We ran LDA on O-deficient orthorhombic Pca2_1 ZrO₂ with uncompensated vacancies on 1.56% of the O sites (monodomain (001) epilayer, biaxial strain ε_∥ = -2%, Zr₃₂O₆₃ cell, longest lattice axis as 1, direction of P from the fluorite parent as 3) (remark: not checked against measurements) and found that its substrate-clamped piezoelectric constant d33,f in the out-of-plane direction is -3.67 pm/V. When an isolated pair of neutral Ar and Pb atoms (lowest electronic state found, relative to the separate atoms) is calculated with scalar-relativistic PBE0 (remark: not checked against measurements; lacks spin-orbit coupling, which matters here), the interaction energy at a separation of 1.6 Å is 19.57 eV, the interaction energy at a separation of 1.8 Å is 9.432 eV, the interaction energy at a separation of 2 Å is 4.501 eV, the interaction energy at a separation of 2.2 Å is 2.093 eV, the interaction energy at a separation of 2.4 Å is 0.926 eV and the interaction energy at a separation of 2.6 Å is 0.374 eV.